- trigonal Th3ScP2O3N (P3m1): r²SCAN formation enthalpy -2.86 eV per atom
- trigonal barium strontium beryllium oxide (Ba2Sr2BeO5) (P-3m1): r²SCAN formation enthalpy -2.72 eV per atom
- orthorhombic zirconium molybdenum nitride (Zr3MoN6) (Ibca): r²SCAN formation enthalpy -1.32 eV per atom
- triclinic titanium tin silicide (TiSnSi) (P-1): r²SCAN formation enthalpy -0.44 eV per atom
- HfMn7Co16Si8 (Fm-3m): r²SCAN formation enthalpy -0.49 eV per atom
- monoclinic sodium terbium hafnium oxide (Na3TbHfO5) (P2/c): r²SCAN formation enthalpy -2.91 eV per atom
- orthorhombic barium nickel oxide (Ba3Ni2O5) (Cmce): r²SCAN+U formation enthalpy -2.09 eV per atom
- tetragonal strontium bismuth oxide (Sr3BiO5) (P4/mmm): r²SCAN formation enthalpy -2.23 eV per atom
- NiFe2SiO6 (P-1): r²SCAN+U formation enthalpy -2.02 eV per atom
- trigonal Zn2MnAlO10H6 (P31m): r²SCAN formation enthalpy -1.48 eV per atom
- tetragonal MoRh2Cu intermetallic (I-4m2): r²SCAN formation enthalpy -0.05 eV per atom
- monoclinic Sc5Sb3Te12 (P2/m), no spin: r²SCAN+rVV10 formation enthalpy -0.89 eV per atom
- orthorhombic lutetium iron silicide (LuFe4Si2) (Pnnm): r²SCAN formation enthalpy -0.39 eV per atom
- LaVO3 (Pnma): r²SCAN formation enthalpy -3.29 eV per atom
- rhombohedral V2Sc3MgLiN6 (R3m): r²SCAN formation enthalpy -1.50 eV per atom
- tetragonal TiTeF8 (I-4): r²SCAN+rVV10 formation enthalpy -2.95 eV per atom
- Mg5In3N4 (P-3m1), no spin: r²SCAN formation enthalpy -0.52 eV per atom
- monoclinic Sn3Li8Na4Te2S10 (C2): HSEsol formation enthalpy -1.03 eV per atom
- tetragonal zinc tin sulfide (ZnSnS) (I41md): r²SCAN+rVV10 formation enthalpy -0.17 eV per atom
- TbTiTaN4 (P21/c): r²SCAN formation enthalpy -1.64 eV per atom
- La4NiHfTiN7 (P42mc): GGA-PBEsol formation enthalpy -1.38 eV per atom
- monoclinic RhCu2O2F (C2/m): r²SCAN formation enthalpy -0.77 eV per atom
- monoclinic ruthenium palladium phosphide (RuPd3P5) (Pc): r²SCAN+rVV10 formation enthalpy -0.50 eV per atom
- Cd3Co3Fe2O12 (Ia-3d): r²SCAN+U formation enthalpy -1.19 eV per atom